Nb2MoWSe8, two-dimensional (2D) nanosheet
functional: HSE06 hybrid DFT
remark: doubtful: the cells may differ in a second way, such as a distortion that only some of them made, so their differences needn't come from the stated change
calculated band gap: 0.3 eV